Mg grain-boundary diffusion in fcc Cu along the Σ5 (310)[001] symmetric tilt boundary by PBEsol (remark: the same calculation in r2SCAN missed its lab check) → activation energy including any defect formation (along [1-30]) 1.77 eV
N diffusion along the Σ9 (114)[1-10] symmetric tilt grain boundary in bcc Mo by PBEsol (remark: the same calculation in r2SCAN missed its lab check) → activation energy including any defect formation (along [1-10]) 1.41 eV, activation energy including any defect formation (along [22-1]) 3.02 eV, activation energy in the easiest direction minus the bulk's 0.62 eV, activation energy in the easiest direction minus the bulk's, plus the segregation energy -1.64 eV
intergranular diffusion of N along the Σ9 (114)[1-10] symmetric tilt boundary in fcc Rh by PBEsol (remark: the same calculation in r2SCAN missed its lab check) → activation energy including any defect formation (along [1-10]) 1.03 eV, activation energy including any defect formation (along [22-1]) 2.06 eV, activation energy in the easiest direction minus the bulk's -0.37 eV, activation energy in the easiest direction minus the bulk's, plus the segregation energy -1.45 eV
migration of Re atoms through the bulk ruthenium lattice by r2SCAN (remark: this method missed its lab check) → activation energy including any defect formation 5.30 eV